Compound  Case  Theory  Remark  Result
gaseous Hf(CF3)(NMe2)3  name: tris(dimethylamido)(trifluoromethyl)hafnium  ωB97X-D3(BJ)  -  Hf partial atomic charge (Hirshfeld) 0.66 e; sum of Hirshfeld atomic charges over the CF3 group -0.33 e; Hirshfeld fragment charge of each dimethylamide ligand -0.11 e
gaseous Hf(NMe2)3(O2CH)⁻  doublet, anion of: tris(dimethylamido)(formato)hafnium  ωB97X-D3(BJ)  the ion is at best metastable  Hf partial atomic charge (Hirshfeld) 0.74 e; minimum Hirshfeld charge of any NMe2 ligand -0.34 e; highest charge on one dimethylamino ligand from Hirshfeld population analysis -0.29 e; net Hirshfeld charge on the coordinated HCOO -0.80 e; Hirshfeld spin population on the Hf atom 0.07; algebraically smallest sum of Hirshfeld atomic spin populations over one NMe2 ligand 0.00